First-principles data

With r²SCAN+rVV10//rev-vdW-DF2, we obtain for SiBr₃N(CH₃)₂/t-MoSi₂(112) (Si-terminated) (remark: the same calculation in rev-vdW-DF2 missed its lab check on binding energies) a ΔG of adsorption at 200 °C and a pressure of 10 Pa, harmonic adsorbate model of 0.42 eV, a ΔG of adsorption at 300 °C and a pressure of 10 Pa, harmonic adsorbate model of 0.72 eV and a ΔG of adsorption at 400 °C and a pressure of 10 Pa, harmonic adsorbate model of 1.02 eV.
Calculations on Al(acetylacetonate)(CH₃)₂/CoAl(110) (Al/Co-terminated) (acac: acetylacetonate) with rev-vdW-DF2 (remark: this method missed its lab check on binding energies) yield a ΔG of adsorption at 200 °C and a pressure of 10 Pa, harmonic adsorbate model of -0.38 eV, a ΔG of adsorption at 300 °C and a pressure of 10 Pa, harmonic adsorbate model of -0.01 eV and a ΔG of adsorption at 400 °C and a pressure of 10 Pa, harmonic adsorbate model of 0.35 eV.